First-principles data

NbMn4Cd (F-43m), on the lattice of NbMn4In
functional: LDA
net spin moment: 0.19 μ_B/atom

anhydrous copper nitroprusside (FeCuC5N6O), (001) plane strained biaxially by -1.2%
functional: HSE06
minimum optical phonon frequency ω_min at the Γ point (imaginary modes negative): 13.75 cm⁻¹

CaY2InS (P4/mmm)
functional: WC
remark: without LO-TO splitting
maximum zone-center phonon frequency (no LO-TO splitting): 442 cm⁻¹

SbTe3Se2 (Pm)
functional: PBEsol
remark: doubtful: the cell and its end members may not have kept one structure
excess enthalpy over a mechanical mixture of P2/m SbTe5 and P2/m SbSe5: -26.01 meV/atom